Computed values

formula & theory & remark & reaction enthalpy at 298 K [kJ mol⁻¹] & reaction entropy ΔS$_{r}$ (298 K, 1 bar) [J/(mol K)] \\
\hline
the gas-phase reaction WHF4 → WF3 + HF & PBE0-D3(BJ) & not checked against measurements & 180.5 & 144 \\